Calculated properties

Q: What does RPBE give for the CsCl-type NiAl(110) / 4 atomic planes of Mo2N (fcc metal with ordered N in half of its octahedral holes)(001) / CsCl-type NiAl(110) junction (listed from the bottom up, matched at 3:2:3 surface cells, strained by up to 3.2%, each crystal's close-packed rows turned from the last one's by 11° then 11°) (remark: the same calculation in r2SCAN missed its lab check; an idealized interface)?
A: The adhesion work between Mo2N and the top NiAl is 1.86 J m-2.

Task: estimate the harmonic transition-state theory on RPBE//rev-vdW-DF2 result for the reaction NH2N* → NH2* + N* on Mo(111).
Answer: log10 of the forward rate constant in s⁻¹ at 200 °C 11.3, log10 of the forward rate constant in s⁻¹ at 300 °C 11.6 and log10 of the forward rate constant in s⁻¹ at 400 °C 11.9

Q: What does RPBE-D3//r2SCAN+rVV10 give for SiMe3(OMe) adsorbed on amorphous SiO2 with 2.1 OSiMe3 and 2.1 OH per nm² (non-dissociative adsorption, θ = 0.69 nm⁻²) (remark: not checked against measurements; one small patch, and a learned potential made the glass)?
A: The adsorption energy (negative if bound) is -0.69 eV.

Task: estimate the HSE06 on r2SCAN geometries result for Ca interstitial in a-Si3N4 (defect charge 0, energetically preferred site of each cell, arithmetic mean over cells) (remark: not checked against measurements; a learned potential made the glass; the guest binds to a flaw of the glass in some cells).
Answer: solution energy with a gas-phase Ca atom as reference -3.67 eV

Task: estimate the r²SCAN result for the point defect Pd(i) in m-hafnium(IV) oxide (at the lowest point of the migration energy curve) (remark: not checked against measurements).
Answer: minimum principal component of the elastic dipole tensor, charge state +2, Fermi level at the valence band maximum (positive for expansion) 7.1 eV, intermediate principal value of the force dipole tensor (elastic dipole, positive for dilation of the crystal) in the +2 charge state, EF at the valence band top 16.4 eV and most positive principal value of the elastic dipole tensor for charge state +2, Fermi level pinned at the VBM (positive for an expansive defect) 16.8 eV

Q: What does HSE06 give for the Ge(Ga)-H(i) associate in beta-gallium sesquioxide (C2/m) (most favourable atomic arrangement for each defect charge) (remark: not checked against measurements)?
A: The ΔE^f (q = 0, hydrostatic, ΔV/V0 = -1.5%) is 63 meV, the ΔE^f (q = 0, hydrostatic, ΔV/V0 = +1.5%) is -59 meV, the formation energy at -2% (001) biaxial strain relative to the unstrained crystal, q = 0 is 36 meV, the formation energy at +2% (001) biaxial strain relative to the unstrained crystal, q = 0 is -13 meV, the strain-induced shift in formation energy for charge state q = 0, uniaxial stress along [100], ε = -1% is 42 meV and the strain-induced shift in formation energy for charge state q = 0, uniaxial stress along [100], ε = +1% is -38 meV.

Q: What does rev-vdW-DF2 give for the reaction CuCl* + Al* → AlCl* + Cu* on Al-terminated θ-CuAl2(001) (remark: this method puts whole depositions too far uphill; the surface itself rearranges)?
A: The surface reaction energy ΔE, each adsorbate in its own cell is 0.27 eV.

Q: What does transition-state theory on CCSD(T)//PBE0-D3(BJ) give for the gas-phase reaction Hf(nPr)4 → HfH(nPr)3 + propene (remark: not checked against measurements; the saddle lies below the separated products)?
A: The log10 k_uni (s⁻¹) in the high-pressure limit at 200 °C is 0.1, the log10 k_uni (s⁻¹) in the high-pressure limit at 300 °C is 2.3 and the log10 k_uni (s⁻¹) in the high-pressure limit at 400 °C is 3.9.

Task: estimate the rev-vdW-DF2 result for the decomposition of surface-bound BHCl to surface-bound BH and chlorine adatom on Rh(111) (remark: this method missed its lab check).
Answer: intrinsic activation energy of the surface step, from the adsorbed reactant 0.10 eV

Q: What does HSE06 give for the Σ21 (111) twist grain boundary in rock-salt MgO (remark: not checked against measurements)?
A: The grain boundary energy is 1.420 J m-2.

Q: What does HSE06 (partly with r2SCAN force constants) + T-matrix and Boltzmann transport give for the point defect Sb(Ga) in IGZO (ZnInGaO4) (R3m) (ordered cell, q = +2, no phonon-electron scattering, isotropic average) (remark: the same calculation in r2SCAN missed its lab check on dopants that give free carriers; the defect's scattering is probably a little low; the real, disordered material conducts heat much less well)?
A: The n_defect for a 10% reduction in κL at 300 K is 8.3e+19 per cm³.

Task: estimate the r2SCAN+rVV10 result for a free-standing (100) slab of polar orthorhombic (Pca21) ZrO2 with 6 cation layers (c as the polar axis, 1 surface oxygen exchanged one-for-one for NH on each side per 26 Å² cell) (remark: the same calculation in HSE06 missed its lab check; sensitive to the arrangement of H; the k-mesh can miss a band edge).
Answer: E_vac − E_VBM(bulk) averaged over both surfaces 6.76 eV

Q: What does CCSD(T)//ωB97X-D3(BJ) give for the gas-phase dissociative ionization e⁻ + AlEt2 → AlEt + C2H5⁺ + 2 e⁻ (remark: not checked against measurements)?
A: The thermochemical reaction threshold ΔE(0 K) is 9.72 eV.

Q: What does r²SCAN give for an O vacancy (charge +1; the missing O was bonded to 3 Ga; nearest metals Ga at 1.9 Å, Ga at 2.1 Å, Ga at 2.2 Å, Zn at 2.9 Å and Ga at 3.0 Å) in amorphous ternary oxide containing gallium and zinc in a mole ratio of 5 to 1 (remark: not checked against measurements; a learned potential made the glass; it may ionize in a larger cell; this form is never the stable one in HSE06)?
A: The overall ESR hyperfine broadening from In, Ga and H nuclei (standard deviation σ) is 75.1 mT, the rms width of the whole ESR spectrum from In, Ga and H hyperfine coupling with the dominant nucleus omitted is 15.1 mT and the spin participation number divided by the number of atoms in the cell (N ≈ 170) is 0.059.

Q: What does r2SCAN+rVV10 give for borazine adsorbed on hydroxylated α-Al2O3(0001), with 15.3 bridging OH per nm² (non-dissociative adsorption, θ = 0.73 nm⁻²)?
A: The E_def,surf is 0.02 eV, the deformation energy of the adsorbate is 0.01 eV, the interaction energy of adsorbate and substrate frozen in their adsorbed geometries is -0.58 eV and the nonlocal vdW term of the adsorption energy is -0.23 eV.

Q: What does ωB97X-D3(BJ) give for gaseous IrCp(C2H4)2⁻ (doublet, anion of: (cyclopentadienyl)bis(ethylene)iridium) (remark: the ion is at best metastable)?
A: The lowest Hirshfeld spin population on one ethylene ligand is 0.09 and the highest Hirshfeld spin population on one ethylene ligand is 0.10.

Q: What does PBEsol give for the copper tin telluride Cu2SnTe3 (Imm2) (structure optimized with r2SCAN, axes chosen so that b > c > a) (remark: without dispersion, so weakly bound layers or chains may lie too far apart; it has a gap, or nearly one, in some functional, so may be no metal)?
A: The G/A (ballistic) across (111) is 0.0619 ×10¹⁵ S/m².

Task: estimate the ωB97M-V//r2SCAN+rVV10 result for the reaction [C3H4F3S]* + MoO2Cl2 → Cl* + [C3H4F3S]MoO2Cl at a full inhibitor layer of CF3C2H4SH (bound by CF3C2H4SH + NH2* → C3H4SF3* + NH3; 3.4 per nm²) on amorphous Si3N4 with 4.3 NH2 and 4.3 NH per nm² (1.16 nm² cell) (remark: not checked against measurements; its edge-sharing tetrahedra may be unusually reactive; one patch of a glass that a learned potential made; the slab has a lower form).
Answer: ΔEr for forming the adsorbed products from the non-interacting reactants -0.66 eV and E(separated products) − E(separated reactants) 0.39 eV

Q: What does r2SCAN+rVV10 give for the reaction Si-O + H2O → Si-OH + H-O of one molecule with one Si-O bond in organosilicate glass (SiCOH) with one methyl group to three Si (modelled as Si30C10O55H30) (at one 1.62 Å bond picked for a low transition state, with the attacked Si bonded to 4 O, and the leaving O to 2 Si at an angle of 122° to the bond) (remark: this method missed its lab check on reaction energies; the glass is a bond-switching model)?
A: The ΔE_rxn (vs. free molecule + empty glass, negative = favourable) is -0.31 eV.

Q: What does HSE06 give for V_O near the a-ZrO2/a-Al2O3 interface (a-Al2O3 side, 4.2 Å from interface 2, site with 3 Al nearest neighbors) (remark: one site in one model)?
A: The spin-only total magnetic moment of the supercell, charge state +2 is 0.00 μB and the minimum aluminum–aluminum separation across the vacancy in the +2 charge state is 2.99 angstrom.

Q: What does transition-state theory on optB88-vdW//r2SCAN+rVV10 give for the reaction Hf(NMe2)4 → Hf(NMe2)3* + NMe2* (Hf(NMe2)4 = tetrakis(dimethylamido)hafnium) on bare Pt(111) surface (cell footprint 1.07 nm², gas pressure set to 10 Pa) (remark: r2SCAN+rVV10 missed its lab check on sticking probabilities; a higher saddle may lie on the way; crowded by its periodic images; its electronic state is in doubt; the product can fall back, so it assumes a further step that takes 1 s; with estimated vibrations)?
A: The log10 of the net turnover frequency in s⁻¹ at 150 °C, neglecting competing reactions is -4.2, the log10 of the net turnover frequency in s⁻¹ at 250 °C, neglecting competing reactions is -3.1, the log10 of the net turnover frequency in s⁻¹ at 350 °C, neglecting competing reactions is -2.3 and the log10 of the net turnover frequency in s⁻¹ at 450 °C, neglecting competing reactions is -1.8.

Q: What does rev-vdW-DF2 give for an adlayer of CuCp on Cu(111) (cell cross-section 0.9 nm^2)?
A: The work function at an adsorbate density of 1.1 nm⁻² is 4.72 eV, the average Bader charge per adsorbate at a coverage of 1.1 nm⁻² is 0.01 e, the work function at an adsorbate density of 3.3 nm⁻² is 4.31 eV, the average Bader charge per adsorbate at a coverage of 3.3 nm⁻² is -0.14 e, the work function at an adsorbate density of 4.4 nm⁻² is 4.53 eV and the average Bader charge per adsorbate at a coverage of 4.4 nm⁻² is -0.14 e.

Q: What does r²SCAN give for the niobium palladium sulfide Nb2PdS6 (C2/m) (r²SCAN geometry, b < c < a setting) (remark: without dispersion, so weakly bound layers or chains may lie too far apart; it has a gap, or nearly one, in some functional, so may be no metal)?
A: The mean Fermi velocity vF is 3.77 ×10⁵ m/s.

Q: What does r²SCAN give for the yttrium gold silicide YAu2Si2 (I4/mmm)?
A: The lattice parameter a is 4.2504 angstrom and the unit cell dimension c is 10.1706 angstrom.
As measured, it has a = 4.23, c = 10.18 Å (ThCr2Si2 type, X-ray powder diffraction).

Task: estimate the rev-vdW-DF2//r2SCAN+rVV10 result for the etch step (*Si)2(*SiCl)Si• + CF4(g) → (*Si)2(*SiCl)SiF + CF3(g) (the dangling bond taking F from CF4) on Si(100)-(2×1), with one Cl on each dimer atom (1.18 nm² cell) (remark: r2SCAN+rVV10 missed its lab check on barriers; semilocal DFT tends to lower or remove radicals' barriers).
Answer: E(TS) − E(adsorbed reactants) 0.92 eV, relative TS energy (separated reactants = 0) 0.77 eV, E(TS) − E(adsorbed products) 1.10 eV and overall barrier height (greatest energy of any state above any preceding one, desorption steps included) 0.92 eV

Task: estimate the ωB97X-D3(BJ) result for the gas-phase protolysis CuCl + H2O2 → Cu(OOH) + HCl.
Answer: reacting Cu-Cl bond length in reactant 1 2.08 angstrom, Mayer bond order of the reacting Cu-Cl bond in the first reactant 0.94, Hirshfeld charge q_Cu in reactant 1 0.42 e, length of the hydrogen–oxygen bond that reacts in the second reactant 0.97 angstrom and MBO of the reacting H–O bond in reactant 2 0.98

Q: What does r2SCAN+rVV10 give for tetragonal (P4mm) PbTiO3(001) sandwiched between RuO2-terminated SrRuO3(001) electrodes under short-circuit conditions (17-cation-layer film, PbO termination, SrRuO3 (cubic perovskite) strained to the film lattice, abrupt monodomain model) (remark: not checked against measurements; a band edge is near the Fermi level in r2SCAN+rVV10, so carriers may spill into the film)?
A: The out-of-plane polarisation P⊥ (film-centre structure, zero field) is 70.1 μC/cm2 and the electric displacement field at the center of the film is 67.7 μC/cm2.

Q: What does r²SCAN give for polar orthorhombic (Pca21) HfO2 with La on 6.25% of the cation sites, compensating vacancies on 1.56% of the O sites and uncompensated vacancies on 1.56% of the O sites (stress-free, one quasi-random Hf30La2O62 cell) (remark: not checked against measurements)?
A: The mean static dielectric constant at fixed strain is 23.1, the mean high-frequency relative permittivity is 5.06, the clamped static relative permittivity along a (long axis) is 20.4, the low-frequency dielectric constant along [010], clamped cell is 24.5 and the εcc(0) at fixed strain, c being the polar axis is 24.4.

Task: estimate the r2SCAN+rVV10 result for a single cobalt atom on the (111) face of iridium (remark: this method missed its lab check on barriers).
Answer: lowest hopping diffusion barrier 0.214 eV

Q: What does r2SCAN+rVV10 give for the reaction [CH3O]* + Ru(dmbd)(CO)3 → [CH3O]Ru(dmbd)(CO)2* + CO (Ru(dmbd)(CO)3 = tricarbonyl(2,3-dimethylbutadiene)ruthenium) at a full inhibitor layer of trimethoxy(propyl)silane (bound by Si(nPr)(OMe)3 → SiC5H13O2* + CH3O*; 1.7 per nm²) on pristine TiN(100) (simulation cell cross-section 1.78 nm²)?
A: The reacting Ru–O bond distance at the saddle point is 2.32 angstrom and the reacting Ru–C bond distance at the saddle point is 2.59 angstrom.

Q: What does r²SCAN give for the point defect Br(O) in c-diindium trioxide (q = +3) (remark: such values missed their lab check, which had only other elements)?
A: The In 3d initial-state CLS (binding-energy scale, perfect-crystal reference) of one atom at a distance of 2.6 Å from the defect centre is 1.83 eV, the In 3d initial-state CLS (binding-energy scale, perfect-crystal reference) of one atom at a distance of 2.8 Å from the defect centre is 1.34 eV, the In 3d initial-state CLS (binding-energy scale, perfect-crystal reference) of one atom at a distance of 2.9 Å from the defect centre is 1.42 eV, the initial-state In 3d ΔBE referenced to the defect-free host (1 atom, distance to defect center 3.3 Å, algebraic minimum over 2 nonequivalent sites at that distance) is 1.16 eV, the initial-state ΔEB(In 3d) w.r.t. perfect crystal (one atom at r = 3.3 Å from defect center, higher-valued of 2 site types at this r) is 1.36 eV and the In 3d initial-state CLS (binding-energy scale, perfect-crystal reference) of one atom at a distance of 3.4 Å from the defect centre is 1.06 eV.

Q: What does HISS give for the point defect V(Ga) in gallium monoarsenide (GaAs) (total spin moment of 3 μB in the 0 charge state and 2 μB in the -1 charge state) (remark: the spin is unsure; this method missed its lab check)?
A: The transition level ε(0/-) measured from the VBM is 0.39 eV and the transition level ε(0/-) measured down from the CBM is 1.32 eV.